Relaxed structures from a DFT study of In on Ge's site at the 30° Shockley partial in Ge (Fd-3m)

They can include metastable forms and reference structures, such as a clean host or a free molecule. Learned potentials proposed many of the starting structures, and made any amorphous part.

The defect in the dipole's cell (Ge575In, charge -1), relaxed in r2SCAN:
576
Lattice="21.4749 -19.7064 0.976 20.3655 19.7064 -0.8394 0 0 16.0607" pbc="T T T"
Ge 12.514 9.416 -0.329
Ge 28.77 10.251 -0.287
Ge 17.224 6.143 -0.159
Ge 26.493 6.964 -0.193
Ge 26.469 9.413 -0.202
Ge 14.853 10.234 -0.211
Ge 14.878 12.705 -0.188
Ge 17.279 3.685 -0.091
Ge 24.246 3.684 -0.078
Ge 24.188 6.138 -0.135
Ge 19.546 6.958 -0.132
Ge 19.525 9.416 -0.148
Ge 21.845 10.234 -0.146
Ge 21.851 12.693 -0.117
Ge 17.218 13.516 -0.124
Ge 24.167 13.515 -0.146
Ge 24.204 15.972 -0.08
Ge 21.943 2.859 -0.049
Ge 17.28 15.978 -0.048
Ge 19.62 16.808 -0.025
Ge 19.747 -0.417 0.089
Ge 15.199 0.402 0.075
Ge 22.046 0.403 0.067
Ge 12.934 -0.432 0.153
Ge 12.97 -2.903 0.285
Ge 26.896 -2.86 0.276
Ge 29.325 -6.962 0.438
Ge 10.747 -6.304 0.456
Ge 10.741 -3.898 0.456
Ge 31.672 -3.668 0.514
Ge 8.409 -7.024 0.579
Ge 31.673 -6.14 0.568
Ge 6.141 -2.895 0.698
Ge 34.032 -2.851 0.88
Ge 6.204 -0.41 0.875
Ge 3.948 0.428 0.972
Ge 41.296 -0.426 1.105
Ge 39.012 0.415 1.162
Ge 4.232 2.886 1.2
Ge 34.24 -0.392 1.327
Ge 6.602 3.686 1.281
Ge 6.647 6.152 1.371
Ge 34.554 3.762 1.482
Ge 34.579 6.202 1.529
Ge 8.997 6.935 1.586
Ge 32.247 2.99 1.698
Ge 29.955 7.005 1.659
Ge 29.942 9.445 1.687
Ge 11.352 10.247 1.661
Ge 9.6 -0.655 1.79
Ge 11.434 2.808 1.755
Ge 13.755 3.667 1.835
Ge 13.712 6.132 1.752
Ge 27.655 6.175 1.816
Ge 16.04 6.957 1.832
Ge 16.028 9.421 1.81
Ge 25.312 10.23 1.815
Ge 25.312 12.679 1.841
Ge 18.458 2.861 1.942
Ge 25.415 2.867 1.934
Ge 20.77 3.679 1.946
Ge 27.7 3.73 1.872
Ge 20.712 6.136 1.885
Ge 23.025 6.955 1.872
Ge 23.001 9.41 1.858
Ge 18.358 10.237 1.856
Ge 18.374 12.698 1.886
Ge 20.7 13.518 1.901
Ge 25.521 0.408 2.041
Ge 20.753 15.977 1.974
Ge 23.076 16.808 1.953
Ge 16.287 -0.422 2.136
Ge 23.231 -0.416 2.08
Ge 30.053 -0.391 2.067
Ge 11.747 0.381 2.133
Ge 18.586 0.406 2.095
Ge 18.764 -16.817 2.183
Ge 21.086 -15.986 2.166
Ge 21.137 -13.527 2.243
Ge 21.069 -3.691 2.214
Ge 16.422 -2.878 2.226
Ge 23.381 -2.872 2.221
Ge 16.521 -12.691 2.298
Ge 23.463 -12.708 2.262
Ge 16.523 -10.24 2.327
Ge 23.48 -10.247 2.297
Ge 18.834 -9.421 2.29
Ge 25.809 -9.433 2.348
Ge 18.812 -6.967 2.28
Ge 25.799 -6.969 2.329
Ge 14.172 -6.167 2.344
Ge 21.125 -6.147 2.271
Ge 14.129 -3.713 2.291
Ge 28.083 -3.681 2.333
Ge 28.127 -6.148 2.416
Ge 9.582 -3.012 2.43
Ge 30.404 -2.823 2.418
Ge 32.218 0.635 2.354
Ge 30.493 -10.287 2.52
Ge 11.894 -9.462 2.45
Ge 11.881 -7.023 2.476
Ge 32.85 -6.982 2.599
Ge 7.254 -6.217 2.606
Ge 7.277 -3.779 2.651
Ge 35.192 -6.17 2.789
Ge 7.58 0.374 2.798
Ge 35.237 -3.701 2.869
Ge 37.606 -2.899 2.945
Ge 2.833 -0.425 2.972
Ge 0.551 0.417 3.03
Ge 37.887 -0.437 3.16
Ge 35.626 0.395 3.249
Ge 7.802 2.822 3.27
Ge 35.693 2.881 3.434
Ge 10.177 6.076 3.63
Ge 33.425 7.008 3.557
Ge 10.173 3.58 3.688
Ge 31.093 3.88 3.676
Ge 31.086 6.287 3.681
Ge 12.514 6.928 3.736
Ge 12.519 9.409 3.694
Ge 28.786 10.237 3.726
Ge 26.496 6.984 3.827
Ge 26.471 9.43 3.817
Ge 14.853 10.237 3.808
Ge 14.874 12.71 3.835
Ge 14.949 2.849 3.886
Ge 28.861 2.89 3.867
Ge 17.27 3.677 3.926
Ge 24.249 3.685 3.936
Ge 17.217 6.137 3.857
Ge 24.195 6.142 3.879
Ge 19.539 6.955 3.883
Ge 19.524 9.415 3.865
Ge 21.844 10.236 3.868
Ge 21.859 12.695 3.895
Ge 17.214 13.517 3.899
Ge 24.177 13.518 3.865
Ge 24.226 15.976 3.929
Ge 28.901 0.416 4.044
Ge 21.946 2.863 3.966
Ge 17.268 15.979 3.978
Ge 19.606 16.808 3.997
Ge 19.784 -0.414 4.098
Ge 26.632 -0.412 4.095
Ge 15.071 0.398 4.122
Ge 22.078 0.407 4.08
Ge 22.22 -16.817 4.165
Ge 17.631 -15.983 4.215
Ge 24.56 -15.987 4.192
Ge 17.594 -3.697 4.235
Ge 19.896 -2.87 4.21
Ge 12.764 -0.458 4.231
Ge 17.668 -13.525 4.285
Ge 24.62 -13.525 4.273
Ge 19.984 -12.703 4.26
Ge 26.959 -12.715 4.343
Ge 19.993 -10.244 4.294
Ge 15.365 -9.424 4.345
Ge 22.312 -9.426 4.301
Ge 15.344 -6.974 4.339
Ge 22.293 -6.967 4.289
Ge 17.65 -6.151 4.288
Ge 24.615 -6.152 4.32
Ge 24.561 -3.693 4.255
Ge 12.971 -2.905 4.308
Ge 26.876 -2.861 4.3
Ge 13.065 -10.268 4.426
Ge 26.986 -10.244 4.371
Ge 29.326 -9.433 4.497
Ge 29.335 -6.949 4.451
Ge 10.698 -6.174 4.48
Ge 10.683 -3.711 4.489
Ge 31.681 -3.601 4.492
Ge 8.405 -7.022 4.595
Ge 31.676 -6.098 4.552
Ge 6.186 -2.925 4.704
Ge 6.404 -0.459 4.819
Ge 34.074 -2.858 4.877
Ge 4.105 0.408 4.933
Ge 32.308 0.636 4.922
Ge 34.449 -0.422 5.241
Ge 41.23 -0.425 5.161
Ge 38.945 0.414 5.229
Ge 4.257 2.878 5.202
Ge 6.617 3.679 5.276
Ge 6.658 6.15 5.374
Ge 34.584 3.774 5.465
Ge 34.589 6.211 5.539
Ge 32.287 2.992 5.586
Ge 9.004 6.938 5.595
Ge 29.948 7.02 5.728
Ge 29.939 9.456 5.73
Ge 11.348 10.269 5.666
Ge 11.404 2.789 5.785
Ge 13.704 6.114 5.773
Ge 27.654 6.163 5.825
Ge 16.034 6.947 5.849
Ge 16.028 9.413 5.825
Ge 25.305 10.238 5.832
Ge 13.739 3.644 5.856
Ge 27.702 3.708 5.87
Ge 20.711 6.139 5.898
Ge 23.023 6.958 5.884
Ge 22.998 9.412 5.872
Ge 18.359 10.23 5.871
Ge 18.381 12.692 5.898
Ge 25.303 12.683 5.863
Ge 20.707 13.516 5.912
Ge 30.269 -0.358 5.951
Ge 18.459 2.863 5.954
Ge 25.41 2.868 5.954
Ge 20.768 3.683 5.959
Ge 20.763 15.975 5.98
Ge 23.088 16.809 5.958
Ge 16.316 -0.424 6.101
Ge 23.22 -0.416 6.119
Ge 18.601 0.408 6.077
Ge 25.511 0.411 6.098
Ge 18.753 -16.817 6.206
Ge 21.079 -15.984 6.187
Ge 21.066 -3.69 6.233
Ge 16.425 -2.879 6.234
Ge 23.377 -2.871 6.242
Ge 21.133 -13.524 6.261
Ge 16.529 -12.685 6.308
Ge 23.46 -12.7 6.281
Ge 16.526 -10.235 6.342
Ge 23.483 -10.238 6.313
Ge 18.837 -9.418 6.307
Ge 18.812 -6.964 6.3
Ge 25.809 -6.955 6.345
Ge 21.124 -6.146 6.29
Ge 14.134 -3.716 6.312
Ge 28.106 -3.656 6.345
Ge 11.574 0.354 6.257
Ge 11.894 -9.465 6.437
Ge 25.814 -9.422 6.366
Ge 11.885 -7.029 6.438
Ge 14.177 -6.17 6.352
Ge 28.142 -6.129 6.427
Ge 30.441 -2.797 6.423
Ge 30.495 -10.281 6.533
Ge 32.837 -6.948 6.606
Ge 7.246 -6.222 6.628
Ge 9.549 -3 6.58
Ge 7.254 -3.786 6.7
Ge 35.184 -6.159 6.812
Ge 35.224 -3.688 6.905
Ge 2.907 -0.423 6.925
Ge 7.392 0.412 6.924
Ge 37.587 -2.887 6.97
Ge 0.625 0.418 6.993
Ge 37.755 -0.417 7.223
Ge 9.528 -0.648 7.257
Ge 35.456 0.447 7.335
Ge 7.765 2.845 7.304
Ge 35.657 2.916 7.461
Ge 10.168 6.082 7.648
Ge 33.43 7.012 7.572
Ge 10.154 3.588 7.71
Ge 31.151 3.711 7.672
Ge 31.133 6.17 7.685
Ge 12.508 6.931 7.745
Ge 12.518 9.412 7.697
Ge 28.768 10.256 7.743
Ge 26.485 6.978 7.831
Ge 26.465 9.423 7.825
Ge 14.855 10.234 7.819
Ge 14.881 12.705 7.843
Ge 14.965 2.849 7.901
Ge 28.865 2.899 7.874
Ge 17.278 3.685 7.941
Ge 17.224 6.143 7.873
Ge 24.184 6.142 7.893
Ge 19.545 6.959 7.9
Ge 19.525 9.417 7.884
Ge 21.844 10.236 7.886
Ge 21.852 12.694 7.915
Ge 17.222 13.516 7.905
Ge 24.166 13.518 7.887
Ge 29.086 0.45 7.963
Ge 21.938 2.862 7.979
Ge 24.24 3.688 7.952
Ge 17.283 15.977 7.981
Ge 24.204 15.974 7.952
Ge 19.624 16.808 8.003
Ge 19.733 -0.417 8.117
Ge 26.771 -0.401 8.074
Ge 15.197 0.401 8.107
Ge 22.027 0.405 8.095
Ge 22.238 -16.816 8.171
Ge 17.616 -15.983 8.235
Ge 24.575 -15.987 8.195
Ge 19.889 -2.871 8.228
Ge 12.933 -0.432 8.185
Ge 17.662 -13.523 8.303
Ge 24.628 -13.526 8.28
Ge 19.98 -12.702 8.278
Ge 19.996 -10.243 8.31
Ge 22.316 -9.422 8.317
Ge 22.302 -6.962 8.304
Ge 17.639 -6.15 8.305
Ge 24.625 -6.143 8.336
Ge 17.587 -3.694 8.252
Ge 24.573 -3.681 8.269
Ge 12.97 -2.903 8.316
Ge 26.896 -2.855 8.315
Ge 26.968 -12.72 8.352
Ge 13.05 -10.247 8.441
Ge 26.99 -10.248 8.384
Ge 15.36 -9.429 8.361
Ge 15.334 -6.978 8.357
Ge 29.327 -9.43 8.51
Ge 29.332 -6.944 8.469
Ge 10.747 -6.303 8.486
Ge 10.74 -3.897 8.487
Ge 31.666 -3.585 8.528
Ge 8.409 -7.021 8.61
Ge 31.668 -6.086 8.573
Ge 6.142 -2.895 8.729
Ge 34.044 -2.829 8.91
Ge 6.203 -0.409 8.905
Ge 3.947 0.429 9.002
Ge 41.314 -0.426 9.124
Ge 39.037 0.418 9.177
Ge 4.233 2.887 9.23
Ge 6.602 3.687 9.311
Ge 34.282 -0.377 9.352
Ge 6.648 6.154 9.4
Ge 34.565 3.772 9.513
Ge 34.586 6.209 9.56
Ge 8.997 6.938 9.614
Ge 32.257 3.013 9.72
Ge 29.954 7.016 9.693
Ge 29.941 9.452 9.718
Ge 11.352 10.257 9.673
Ge 9.598 -0.655 9.823
Ge 11.434 2.808 9.786
Ge 13.713 6.132 9.782
Ge 27.655 6.176 9.821
Ge 16.028 9.422 9.842
Ge 25.312 10.23 9.848
Ge 13.755 3.667 9.866
Ge 27.699 3.732 9.878
Ge 20.712 6.137 9.916
Ge 16.04 6.958 9.863
Ge 23.025 6.956 9.904
Ge 23.001 9.41 9.889
Ge 18.358 10.237 9.888
Ge 18.373 12.7 9.918
Ge 25.312 12.679 9.873
Ge 20.7 13.519 9.932
Ge 18.458 2.861 9.973
Ge 25.415 2.868 9.956
Ge 20.77 3.68 9.977
Ge 20.753 15.978 10.005
Ge 23.075 16.809 9.985
Ge 23.235 -0.414 10.086
Ge 30.096 -0.363 10.054
Ge 18.584 0.407 10.127
Ge 25.529 0.408 10.05
Ge 18.769 -16.815 10.211
Ge 21.09 -15.984 10.194
Ge 21.074 -3.688 10.246
Ge 16.286 -0.422 10.168
Ge 11.747 0.381 10.165
Ge 21.141 -13.525 10.272
Ge 16.527 -12.684 10.328
Ge 23.466 -12.705 10.292
Ge 23.484 -10.243 10.327
Ge 18.837 -9.417 10.32
Ge 18.815 -6.963 10.309
Ge 21.127 -6.144 10.302
Ge 14.129 -3.712 10.322
Ge 16.422 -2.877 10.258
Ge 23.387 -2.867 10.256
Ge 32.268 0.661 10.349
Ge 16.526 -10.235 10.357
Ge 25.813 -9.427 10.379
Ge 25.805 -6.962 10.361
Ge 14.173 -6.166 10.374
Ge 28.134 -6.137 10.449
Ge 28.096 -3.668 10.369
Ge 30.494 -10.282 10.547
Ge 11.895 -9.459 10.48
Ge 11.882 -7.021 10.506
Ge 9.582 -3.012 10.462
Ge 30.413 -2.797 10.467
Ge 32.848 -6.967 10.606
Ge 7.254 -6.218 10.639
Ge 7.276 -3.779 10.683
Ge 35.192 -6.163 10.814
Ge 7.577 0.374 10.83
Ge 35.236 -3.694 10.903
Ge 37.61 -2.896 10.971
Ge 2.832 -0.425 11.004
Ge 0.549 0.417 11.062
Ge 37.933 -0.44 11.172
Ge 35.69 0.401 11.258
Ge 7.801 2.822 11.301
Ge 35.702 2.887 11.466
Ge 33.428 7.013 11.588
Ge 10.172 3.582 11.718
Ge 31.093 3.884 11.702
Ge 10.176 6.078 11.659
Ge 31.091 6.288 11.709
Ge 12.515 9.418 11.717
Ge 12.512 6.934 11.761
Ge 26.476 9.42 11.844
Ge 14.851 10.241 11.836
Ge 28.788 10.236 11.759
Ge 14.95 2.851 11.918
Ge 28.849 2.911 11.865
Ge 17.218 6.138 11.888
Ge 24.199 6.139 11.907
Ge 19.541 6.955 11.915
Ge 26.504 6.97 11.852
Ge 19.524 9.415 11.897
Ge 21.844 10.235 11.9
Ge 14.87 12.714 11.864
Ge 21.858 12.695 11.927
Ge 17.211 13.519 11.929
Ge 24.177 13.516 11.898
Ge 28.89 0.469 11.997
Ge 21.952 2.862 11.994
Ge 17.272 3.677 11.958
Ge 24.255 3.683 11.965
Ge 17.265 15.982 12.009
Ge 24.225 15.975 11.961
Ge 19.604 16.809 12.028
Ge 19.795 -0.413 12.124
Ge 26.646 -0.393 12.092
Ge 22.093 0.407 12.102
Ge 22.219 -16.817 12.195
Ge 17.636 -15.977 12.243
Ge 24.559 -15.987 12.222
Ge 19.9 -2.869 12.24
Ge 15.073 0.399 12.155
Ge 17.674 -13.52 12.315
Ge 24.619 -13.526 12.303
Ge 19.988 -12.699 12.29
Ge 19.996 -10.24 12.324
Ge 22.315 -9.423 12.331
Ge 22.298 -6.963 12.318
Ge 17.652 -6.149 12.318
Ge 17.597 -3.695 12.265
Ge 24.581 -3.685 12.289
Ge 12.971 -2.905 12.339
Ge 26.899 -2.847 12.342
Ge 12.766 -0.458 12.263
Ge 26.959 -12.716 12.372
Ge 26.986 -10.246 12.401
Ge 15.367 -9.421 12.375
Ge 15.347 -6.971 12.369
Ge 24.619 -6.148 12.352
Ge 13.068 -10.264 12.455
Ge 29.326 -9.432 12.525
Ge 29.338 -6.948 12.484
Ge 10.699 -6.175 12.511
Ge 10.683 -3.712 12.519
Ge 31.684 -3.623 12.546
Ge 8.406 -7.024 12.628
Ge 31.686 -6.108 12.568
Ge 6.184 -2.925 12.735
Ge 34.076 -2.84 12.905
Ge 6.4 -0.459 12.852
Ge 32.405 0.655 12.87
Ge 4.099 0.408 12.967
Ge 34.514 -0.404 13.233
Ge 41.228 -0.425 13.196
Ge 4.255 2.877 13.233
Ge 38.942 0.413 13.264
Ge 6.615 3.678 13.306
Ge 6.657 6.148 13.404
Ge 34.595 3.799 13.495
Ge 32.318 2.987 13.587
Ge 34.603 6.228 13.57
Ge 9.002 6.937 13.624
Ge 11.348 10.266 13.695
Ge 11.403 2.79 13.815
Ge 13.701 6.12 13.802
Ge 29.952 7.011 13.76
Ge 29.942 9.448 13.762
Ge 13.737 3.649 13.886
Ge 27.709 3.7 13.901
Ge 20.716 6.136 13.928
Ge 27.659 6.153 13.856
Ge 16.033 6.949 13.878
Ge 23.028 6.954 13.914
Ge 16.026 9.415 13.854
Ge 23 9.408 13.902
Ge 18.357 10.231 13.901
Ge 25.31 10.227 13.862
Ge 18.377 12.693 13.929
Ge 25.306 12.675 13.893
Ge 20.704 13.517 13.943
In 30.322 -0.374 14.015
Ge 18.464 2.862 13.984
Ge 25.416 2.866 13.983
Ge 20.775 3.68 13.989
Ge 20.76 15.976 14.012
Ge 23.086 16.809 13.99
Ge 16.324 -0.423 14.132
Ge 23.236 -0.414 14.143
Ge 18.613 0.408 14.108
Ge 25.529 0.41 14.117
Ge 18.75 -16.819 14.236
Ge 21.075 -15.987 14.219
Ge 21.13 -13.529 14.292
Ge 16.539 -12.672 14.337
Ge 23.455 -12.708 14.311
Ge 23.476 -10.249 14.343
Ge 18.842 -9.412 14.337
Ge 18.816 -6.96 14.329
Ge 21.128 -6.143 14.32
Ge 14.136 -3.716 14.342
Ge 21.072 -3.687 14.262
Ge 16.427 -2.879 14.263
Ge 23.383 -2.869 14.27
Ge 11.574 0.354 14.287
Ge 16.532 -10.226 14.372
Ge 25.804 -9.438 14.396
Ge 25.798 -6.977 14.374
Ge 14.178 -6.17 14.382
Ge 28.125 -3.693 14.387
Ge 11.895 -9.466 14.468
Ge 11.886 -7.03 14.469
Ge 28.122 -6.154 14.459
Ge 30.47 -2.911 14.519
Ge 30.494 -10.283 14.562
Ge 32.835 -6.955 14.634
Ge 9.549 -3.001 14.61
Ge 7.247 -6.224 14.659
Ge 7.254 -3.788 14.731
Ge 35.179 -6.157 14.842
Ge 35.22 -3.685 14.929
Ge 37.582 -2.886 15.003
Ge 2.9 -0.423 14.96
Ge 0.615 0.416 15.032
Ge 7.392 0.412 14.954
Ge 9.529 -0.649 15.286
Ge 37.742 -0.416 15.262
Ge 7.764 2.845 15.334
Ge 35.44 0.447 15.368
Ge 35.651 2.916 15.489
Ge 33.427 7.007 15.601
Ge 10.153 3.588 15.74
Ge 31.15 3.673 15.688
Ge 10.166 6.082 15.678
Ge 31.136 6.141 15.714
Ge 12.506 6.934 15.778
Ge 14.965 2.85 15.929
Ge 28.845 2.9 15.933
Ge 26.739 -0.4 16.133
Ge 29.014 0.465 16.077
Ge 22.233 -16.818 16.203
Ge 24.571 -15.991 16.226
Ge 17.611 -15.985 16.267
Ge 17.66 -13.525 16.334
Ge 24.624 -13.53 16.311
Ge 19.978 -12.704 16.309
Ge 19.994 -10.245 16.341
Ge 22.313 -9.425 16.348
Ge 22.299 -6.965 16.334
Ge 17.64 -6.15 16.335
Ge 17.588 -3.694 16.282
Ge 24.575 -3.687 16.297
Ge 19.891 -2.872 16.256
Ge 26.964 -12.727 16.383
Ge 26.985 -10.257 16.414
Ge 15.359 -9.431 16.392
Ge 15.334 -6.98 16.388
Ge 24.621 -6.149 16.363
Ge 13.048 -10.251 16.472
Ge 29.322 -9.442 16.542
